Within r2SCAN0, Ru substituting for Ni in NiTa2O6 (P42/mnm) (1 in 4) is found to have a calculated gap between filled and empty levels of 3.184 eV, a net spin moment of the cell of 6 μB and a largest spin moment on one atom of 1.794 μB.
Neutral interstitial B (B_i) in SrZnB2O5 (C2) (27-atom supercell) was studied in HSE06, where its calculated gap between filled and empty levels equals 1.715 eV, its net spin moment of the cell equals 1 μB and its largest spin moment on one atom equals 0.255 μB.